clean C54-TiSi2(001) slab, Ti atom (bonded to 4 F, and to 2 Si of the surface) of intact adsorbed TiF4, at a coverage of 0.64/nm² | RPBE ΔSCF on r2SCAN+rVV10 geometries (remark: its lab check passed, but had no case like this; the thin slab distorts; the surface is metastable, as it has a lower form; less sure for a transition metal in a compound) | Ti 2p3/2 binding energy shift relative to the substrate peak 2.18 eV
Si2CN4 (silicon carbodiimide nitride) in Aea2, vanadium substitutional on Si | r2SCAN | nearest-neighbor V-N distance (charge state -2) 2.01 Å | off-centre displacement of the V atom at charge -2 0.39 Å
LiTaO3 (lithium metatantalate) in R3c, LiNbO3 structure, (0001) biaxial tension, equal in-plane strains, zero out-of-plane normal stress | r2SCAN | elastic strain energy per atom under a biaxial strain of 0.8% 0.8 meV per atom | elastic strain energy per atom under a biaxial strain of 2% 5.5 meV per atom | elastic strain energy per atom under a biaxial strain of 4% 21.8 meV per atom | elastic strain energy per atom under a biaxial strain of 6% 47.3 meV per atom
a-HfO2-coated a-InGa3Zn2O8, O atom (bonded to 2 Ga at 1.89 to 1.96 Å, 1 In at 2.14 Å and 1 Zn at 2.22 Å; 3.6 Å from the defect's centre; 2.6 Å into the amorphous InGa3Zn2O8 from the interface) at an O vacancy with 2 N in place of 2 O beside it (charge +6; 0.5 Å into the amorphous InGa3Zn2O8 from the interface) in a stack | PBEsol ΔSCF on HSE06 geometries (remark: atoms' shifts narrowly missed their lab check; one small model of the interface; includes a wider rearrangement of the stack; an unsure alignment; atoms move off their sites; the defect has rebonded away from its first site) | O 1s binding energy shift relative to the average inside the defect-free amorphous InGa3Zn2O8 0.98 eV | initial-state term of the O 1s XPS chemical shift, measured from the mean peak position within the amorphous InGa3Zn2O8 layer of the model without the defect 1.08 eV | O 1s CLS, screening part (ref. mean line inside defect-free a-InGa3Zn2O8) -0.10 eV